| Crystal | Case | Method | Remark | E° vs SHE [V] |
|---|---|---|---|---|
| aqueous redox couple [TiF₆]²⁻/[TiF₆]³⁻, written as [TiF₆]²⁻ + e⁻ ⇌ [TiF₆]³⁻ | - | ωB97M-V/SMD//B3LYP-D4 with no outer waters and a literature proton hydration energy | this method missed its lab check; the method's mean absolute error on like measurements is 0.49 V | -1.43 |
| aqueous half-reaction [SnCl2(H2O)4]²⁺ + 2 e⁻ ⇌ [SnCl2(H2O)] + 3 H2O | - | ωB97M-V/SMD//B3LYP-D4 with 12 explicit outer waters plus a DLPNO-CCSD(T) correction found without them | the method's mean absolute error on like measurements is 0.08 V | 0.16 |
| the aqueous half-reaction [Cu(C3H4N2)3(H2O)2]²⁺ + e⁻ ⇌ [Cu(C3H4N2)3]⁺ + 2 H2O | ligand, in any protonation state: imidazole | PBE0-D3(BJ)/SMD//B3LYP-D4 with no outer waters and a literature proton hydration energy | the same calculation in ωB97M-V/SMD missed its lab check; the method's mean absolute error on like measurements is 0.38 V | 0.33 |
| aqueous redox couple [PtCl(OH)₅]²⁻/[PtCl(OH)₃]²⁻, written as [PtCl(OH)₅]²⁻ + 2 H⁺ + 2 e⁻ ⇌ [PtCl(OH)₃]²⁻ + 2 H₂O | - | ωB97M-V/SMD//B3LYP-D4 with no outer waters | this method missed its lab check; the method's mean absolute error on like measurements is 0.49 V | 0.95 |
| the aqueous half-reaction [TiF3(OH)2]⁻ + H2O + H⁺ + e⁻ ⇌ [TiF3(OH)(H2O)2]⁻ | - | ωB97M-V/C-PCM//B3LYP-D4 with no outer waters | the same calculation in ωB97M-V/SMD missed its lab check | -0.44 |
| [Ru(C₆H₅O₇)(H₂O)₃](aq) + e⁻ ⇌ [Ru(C₆H₅O₇)(H₂O)₃]⁻(aq) | ligand, in any protonation state: citrate | ωB97M-V/C-PCM//B3LYP-D4 with no outer waters and a literature proton hydration energy | the same calculation in ωB97M-V/SMD missed its lab check | 0.00 |
| aqueous half-reaction [As(C6H4O2)(OH)4]⁻ + 2 e⁻ ⇌ [AsO2(C6H4O2)]³⁻ + 2 H2O | ligand, in any protonation state: catecholate | ωB97M-V/C-PCM//B3LYP-D4 with no outer waters and a literature proton hydration energy | the same calculation in ωB97M-V/SMD missed its lab check | -1.15 |
| aqueous half-reaction [Cu(C₅HF₆O₂)(H₂O)₄]⁺ + e⁻ → [Cu(C₅HF₆O₂)(H₂O)₂] + 2 H₂O | ligand, in any protonation state: hexafluoroacetylacetonate | ωB97M-V/C-PCM//B3LYP-D4 with no outer waters and a literature proton hydration energy | the same calculation in ωB97M-V/SMD missed its lab check | 0.57 |
| aqueous half-reaction [Cu(C6H6NO6)(H2O)2]⁻ + e⁻ ⇌ [Cu(C6H6NO6)(H2O)]²⁻ + H2O | ligand, in any protonation state: nitrilotriacetate | r2SCAN-D4/SMD//B3LYP-D4 with no outer waters and a literature proton hydration energy | the same calculation in ωB97M-V/SMD missed its lab check; the method's mean absolute error on like measurements is 0.26 V | -0.72 |
| aqueous [MoOF(OH)₃(H₂O)]⁻/[MoF(OH)₅]²⁻ couple | - | r2SCAN-D4/SMD//B3LYP-D4 with 12 explicit outer waters | the method's mean absolute error on like measurements is 0.30 V | -1.09 |
| half-cell reaction [VOF₂(OH)(H₂O)]⁻(aq) + H₂O + H⁺(aq) + e⁻ ⇌ [VF₂(OH)₂(H₂O)₂]⁻(aq) in water | - | PBE0-D3(BJ)/SMD//B3LYP-D4 with 12 explicit outer waters | the method's mean absolute error on like measurements is 0.19 V | 0.24 |
| the aqueous half-reaction [MoO2Cl2(OH)(H2O)]⁻ + e⁻ ⇌ [MoOCl2(OH)3]²⁻ | - | PBE0-D3(BJ)/SMD//B3LYP-D4 with no outer waters and a literature proton hydration energy | the same calculation in ωB97M-V/SMD missed its lab check; the method's mean absolute error on like measurements is 0.38 V | -0.47 |
| electrode reaction [VOF(OH)(H₂O)₃]⁺ + e⁻ = [VOF(OH)(H₂O)₃] in aqueous solution | - | r2SCAN-D4/SMD//B3LYP-D4 with no outer waters and a literature proton hydration energy | the same calculation in ωB97M-V/SMD missed its lab check; the method's mean absolute error on like measurements is 0.26 V | 0.44 |
| aqueous half-reaction [Cu(NH3)5(H2O)]³⁺ + e⁻ ⇌ [Cu(NH3)5]²⁺ + H2O | - | PBE0-D3(BJ)/SMD//B3LYP-D4 with no outer waters and a literature proton hydration energy | the same calculation in ωB97M-V/SMD missed its lab check; the method's mean absolute error on like measurements is 0.38 V | 2.21 |
| the aqueous half-reaction [PtCl(OH)4(H2O)]⁻ + 2 H⁺ + 2 e⁻ ⇌ [PtCl(OH)2(H2O)]⁻ + 2 H2O | - | r2SCAN-D4/SMD//B3LYP-D4 with 12 explicit outer waters | the method's mean absolute error on like measurements is 0.30 V | 0.70 |
| the aqueous half-reaction [Cu(NH3)3(H2O)3]³⁺ + e⁻ ⇌ [Cu(NH3)3(H2O)2]²⁺ + H2O | - | PBE0-D3(BJ)/SMD//B3LYP-D4 with no outer waters and a literature proton hydration energy | the same calculation in ωB97M-V/SMD missed its lab check; the method's mean absolute error on like measurements is 0.38 V | 2.75 |
| reduction of aqueous [GeF(OH)₃(H₂O)] by 2 electrons to give [GeOF(OH)]²⁻ and 2 H₂O | - | ωB97M-V/SMD//B3LYP-D4 with no outer waters and a literature proton hydration energy | this method missed its lab check; the method's mean absolute error on like measurements is 0.49 V | -1.03 |